Calculated properties

According to HISS, a regular N atom near the interface of nitrided SiO2 on the polar faces of 4H-SiC (1.0 Å into the 4H-SiC from interface 2, the C face, (000-1), of 4H-SiC against nitrided SiO2, total charge +1, reaction: H in a bond of the channel → H on the interface's N) (remark: one path at one site in one model; not checked against measurements) has a back-reaction barrier, Eb,rev of 0.96 eV.
According to rev-vdW-DF2//r2SCAN+rVV10, the reaction O-SiCl3* + H2O + pyridine → O-SiCl2(OH)* + pyridine·HCl (co-reactant's ligand exchange; following O-H* + SiCl4 → O-SiCl3* + HCl; the grafted Si is bonded to one O of the surface) on hydroxylated α-cristobalite SiO2(101) (single silanols, 4.9 OH/nm²) (slab area 1.63 nm² per cell) (remark: r2SCAN+rVV10 missed its lab check on barriers; a higher saddle may lie on the way; the saddle covers only a later part of the step; the saddle covers only part of the step) has an E(TS) − E(adsorbed products) of 0.65 eV.
At the r2SCAN+rVV10 level, the etch step Cl(g) → Cl (on its neighbour Si), with none of the surface's bonds parted (the first reaction of Cl• near the Si-Si back bond of (*O)(*Si)(*SiCl)SiCl; O inserted in one of its back bonds) on Cl-terminated Si(100)-(2×1), one Cl per dimer atom (1.18 nm^2 surface supercell) (remark: this method missed its lab check on barriers; a structure isn't fully relaxed; another bond may react more easily; its electronic state is in doubt; semilocal DFT tends to lower or remove radicals' barriers; the etchant has already bound at the start; the path was followed in a higher electronic state; the saddle covers only part of the step; the saddle may be that of another motion) shows a transition-state energy relative to the final state, ETS − EFS of 0.12 eV.
According to RPBE, a Si dangling bond bonded back to two Si atoms and one O atom near the interface between SiO2 and Si(001), model 3 (0.7 Å into the Si from interface 2, total charge 0, reaction: Si-H + HF → Si-F + H2) (remark: one path at one site in one model; an end point may not be fully relaxed; the path dips below its end; the products have a lower arrangement; not checked against measurements) has a back-reaction barrier, Eb,rev of 1.28 eV and a reaction energy, ΔE of -0.09 eV.
At the ωB97M-V//r2SCAN+rVV10 with a CCSD(T) cluster correction level, the etch step (*N)2(*NH)SiF + HF(g) + NH3(g) → (*N)(*NH)SiF2 + *NH + NH3(g) (HF breaking the Si-N back bond (to *N), with NH3 as the proton's relay) on NH2/NH-terminated β-Si3N4(0001) (6.0 and 6.0 nm⁻², respectively) (1.50 nm^2 surface supercell) (remark: r2SCAN+rVV10 missed its lab check on barriers; a higher saddle may lie on the way; the saddle covers only a later part of the step; the saddle covers only part of the step) shows a reverse reaction barrier with the products still adsorbed of 0.30 eV.
At the rev-vdW-DF2//r2SCAN+rVV10 level, the etch step Cl(g) → Cl (on the site's own Si), with the surface's Ge-Si parted (the first reaction of Cl• near the Si-Si back bond of (*Ge)(*Si)SiCl2; once the site has reacted with 1 Cl2) on Si0.5Ge0.5(100)-(2×1), with one Cl on each dimer atom (1.22 nm² cell) (remark: r2SCAN+rVV10 missed its lab check on barriers; another bond may react more easily; includes the strain of a crowded layer; one random arrangement of the alloy; semilocal DFT tends to lower or remove radicals' barriers; the etchant has already bound at the start; the saddle covers only part of the step; the saddle may be that of another motion) shows a transition-state energy relative to the final state, ETS − EFS of 1.09 eV.
According to HISS, threefold-coordinated Si atom bonded to two Si and one O, close to the HfSiO4/Si(001) interface (0.6 Å into the Si from interface 2, the lower (001) face of Si against HfSiO4, total charge 0, reaction: Si-Cl + H2O → Si-OH + HCl) (remark: one path at one site in one model; more than one step, with one saddle converged; not checked against measurements) has a back-reaction barrier, Eb,rev of 0.18 eV.
At the RPBE//r2SCAN+rVV10 level, the reaction O-GaEt2* + H2O → O-GaEt(OH)* + C2H6 (co-reactant's ligand exchange; following O-H* + GaEt3 → O-GaEt2* + C2H6; the grafted Ga is bonded to one O and one OH of the surface) on hydroxylated monoclinic HfO2(-111) surface with terminal and bridging OH densities of 2.3 and 2.3 nm⁻², respectively (periodic surface cell, 1.31 nm²) (remark: r2SCAN+rVV10 missed its lab check on barriers; a higher saddle may lie on the way; the barrier may be largely the molecule's release from another site; the saddle covers only a later part of the step; the saddle covers only part of the step) shows a reverse activation barrier measured from the adsorbed final state of 1.86 eV.
At the HISS level, an O vacancy near the interface of amorphous HfO2 on amorphous SiO2 (5.6 Å into the amorphous HfO2 from interface 2, total charge +1, reaction: H in the O vacancy → the vacancy + H on a nearby anion) (remark: one path at one site in one model; the products have a lower arrangement; not checked against measurements) shows a back-reaction barrier, Eb,rev of 0.65 eV and a reaction energy, ΔE of 2.75 eV.
According to r2SCAN+rVV10, the reaction O-H* + SnMe(NMe2)3 → O-Sn(NMe2)3* + CH4 (first ligand exchange) on hydroxylated rutile SnO2(110), with 4.7 terminal OH and 4.7 bridging OH per nm² (1.29 nm² cell) (remark: this method missed its lab check on barriers; a barrierless path may exist; a lower path may exist; other bonds change too; sensitive to the slab's thickness) has a reverse activation barrier measured from the adsorbed final state of 2.53 eV.
At the r2SCAN level, a regular Si-O bond near the interface of Si4O5N2 on Si(001) (1.4 Å into the amorphous Si4O5N2 from interface 1, total charge 0, reaction: among the atoms of Si-O + H2, a step that breaks H-H and forms Si-H and O-H) (remark: one path at one site in one model; a more direct path may be much lower; the products have a lower arrangement; not checked against measurements) shows a back-reaction barrier, Eb,rev of 1.15 eV.
At the r2SCAN level, an O vacancy near the interface of Al2O3 on cation-terminated In0.5Ga0.5As(001) (0.0 Å into the amorphous Al2O3 from interface 2, the lower cation-terminated (001) face of In0.5Ga0.5As against Al2O3, total charge +1, reaction: H in the O vacancy → the vacancy + H on a nearby anion) (remark: one path at one site in one model; the products have a lower arrangement; not checked against measurements) shows a back-reaction barrier, Eb,rev of 0.65 eV and a reaction energy, ΔE of 1.27 eV.